DFT results

Q: What does LAK on r2SCAN geometries give for a Zn atom (bonded to 4 O; 2.72 Å from the defect) at an O vacancy holding two H (charge 0; as two H on metals; the missing O was bonded to 2 In and 2 Zn; nearest metals Zn at 1.9 Å, In at 2.2 Å, In at 2.5 Å, Zn at 2.7 Å and Zn at 3.6 Å) in amorphous In-Zn oxide (In:Zn = 1:5) (remark: such values missed their lab check; a learned potential made the glass)?
A: The quadrupole coupling C_Q of ⁶⁷Zn is -20.0 MHz.